First-principles data

Crystal & Space group & Case & Method & Remark & Result \\
\hline
bare Ir(111) & - & band of the W-Cl stretch of Cl bonded to W (one mode per cell) at the reacting site after the step WCl5 → WCl4* + Cl*, 1.0 nm² cell & rev-vdW-DF2 & the product may have lower forms & average bond length for the stretching mode 2.296 Å \\
surface reaction Al(CH$_{3}$)$_{2}$Cl* → Al(CH$_{3}$)$_{2}$* + Cl* on IrAl (110), Al/Ir-terminated, carrying 7.8 Cl per nm² beforehand & - & 1.02 nm² surface supercell & r2SCAN+rVV10//rev-vdW-DF2 & the same calculation in rev-vdW-DF2 missed its lab check on clean surfaces' barriers; the layer rearranges into a higher form than its reference, and a lower one may exist; no saddle was found on the path; the clean surface's value is doubtful & shift in the gas-referenced energy maximum of the proposed path relative to the clean surface 3.33 eV \\
sinoite (Si$_{2}$N$_{2}$O) & - & $\mathrm{Al_{Si}}$-$\mathrm{B_{Si}}$, charge 0, spin 1, about C1 symmetry, nucleus: B with 1 O at 1.44 Å and 3 N at 1.54 to 1.66 Å, part of the defect, 1.58 Å from the atom with the most spin & PBEsol on HSE06 geometries & - & ¹¹B isotropic HFCC -11.9 MHz; ¹¹B anisotropic hyperfine constant b (A∥ = a + 2b) 0.66 MHz; nuclear quadrupole coupling constant of ¹¹B 0.63 MHz; atomic spin population (Voronoi partitioning) -0.014 electrons \\
RhSi & P2$_{1}$3, No. 198 & cleavage fracture on (110) planes, B20 prototype, cleavage between layers separated by 0.44 Å, symmetric Si termination & RPBE on rescaled r2SCAN geometries & not checked against measurements & relaxed work of separation W$_{sep}$ in the 1×1 surface cell (both surfaces combined) 2.66 J m⁻²; rigid decohesion energy (sum over both surfaces, no relaxation) 3.00 J m⁻²; rigid-block cohesive strength estimated at the separation of maximum traction in r2SCAN 26.4 GPa \\
bare tetragonal SrTiO3(001), TiO2-ended & - & ordered monolayer of C6H6O (R-OH → RO* + H*, R = phenyl, H* on a surface anion), areal density 2.2 nm⁻², 2-molecule supercell & BEEF-vdW on rev-vdW-DF2 geometries & this kind of calculation missed its lab check; such changes were mostly too negative & vacuum level shift ΔE$_{vac}$ on coating, excluding band bending 0.16 eV \\
sapphire (Al$_{2}$O$_{3}$) & - & $\mathrm{Y_{Al}}$-$\mathrm{V_{O}}$, charge +1, spin 1/2, about C1 symmetry, nucleus: Y with 9 O at 2.07 to 3.04 Å, part of the defect, 3.06 Å from the atom with the most spin & r2SCAN on HSE06 geometries & - & atomic spin population (Voronoi partitioning) 0.236 electrons \\
near-interface O vacancy with incorporated F in the HfO$_{2}$/Si(001) stack & - & a-HfO$_{2}$, 2.7 Å from interface 1 = upper Si(001) surface in contact with HfO$_{2}$ & HISS & one site in one model; a nearby site is lower; a lower state of another sort isn't counted; a lower structure may be missing; not checked against measurements & energy required to remove F as a free atom with E$_{F}$ at the top of the Si valence band 5.12 eV; dissociation energy to release a free F atom with the Fermi level at midgap of Si (positive if bound) 5.82 eV; fluorine binding energy referenced to the free atom for a Fermi level at the silicon conduction band edge (positive when bound) 6.53 eV \\
ligand redistribution GeH$_{4}$(g) + SiH$_{2}$I$_{2}$(g) → GeH$_{3}$I(g) + SiH$_{3}$I(g) & - & - & PBE0-D3(BJ)//ωB97X-D3(BJ) & not checked against measurements & enthalpy of activation at 298 K (singlet pathway, from separated reactants) 158.9 kJ/mol \\
ordered In$_{0.25}$Al$_{0.75}$P & P-43m, No. 215 & $\mathrm{Rh_{Al}}$ defect, ordered alloy & HSE06 & - & zero-phonon line (ZPL) for hole capture at q = -1 1.49 eV; d$_{FC}$ (hole capture, initial charge state -1) 0.21 eV; ⟨ħω⟩ (h⁺ capture, initial q = -1) 37 meV; lower bound to the Huang-Rhys S factor for hole capture at a centre in charge state -1 5.7; classical barrier height E$_{b}$ for nonradiative h⁺ capture at q = -1 1.98 eV; E$_{em}$ (radiative h⁺ capture, initial charge -1) 1.28 eV \\
hydroxylated m-HfO$_{2}$(-111) surface with 2.3 nm⁻² terminal OH, 2.3 nm⁻² bridging OH and 2.3 nm⁻² H$_{2}$O & - & reaction O-H* + Hf(NMe2)4 → O-Hf(NMe2)3* + HNMe2 (first ligand exchange), 1.31 nm² surface cell & r2SCAN+rVV10 & - & vacuum-referenced highest occupied level of the unreacted slab -6.56 eV; vacuum-aligned lowest empty level of the slab before the surface reaction -1.74 eV; change in the supercell dipole moment along the outward surface normal from the pre-reaction surface to the TS 0.28 e Å \\
AlN & - & $\mathrm{Be_{Al}}$-$\mathrm{Ti_{Al}}$, charge +1, Cs symmetry, atom: the defect's Be, with 3 N as neighbours & RPBE at r2SCAN's lattice & - & highest local vibrational mode (LVM) frequency with only this atom allowed to move 661 cm^-1 \\
monoclinic ZrO2 & P21/c & Au on Zr's site, net spin 1 μB at charge -4 and 0 μB at charge -5 & DD-r2SCAN & it has rearranged away from the named sites; one charge is never the lowest (negative U); an unsure charge correction & mass-weighted lattice relaxation ΔQ between the -4 and -5 charge states 4.82 amu^½ Å; maximum ionic displacement between the -4 and -5 charge states 0.38 Å \\